Computed values

monoclinic HfO2 in P21/c, Si on Hf's site, charge +1, spin 1/2, about C1 symmetry, nucleus: O with 3 Hf at 2.04 to 2.14 Å, 2.71 Å from the atom with the most spin | DFT-HSE06 | net p spin on the atom (in its PAW sphere): 0.026 electrons
alpha-quartz SiO2 in P3221, As on Si's site next to N on O's site, charge +1, spin 1/2, about C1 symmetry, nucleus: N with 1 As at 1.76 Å and 1 Si at 1.76 Å, part of the defect and with the most spin | DFT-HSE06 | net p spin on the atom (in its PAW sphere): 0.561 electrons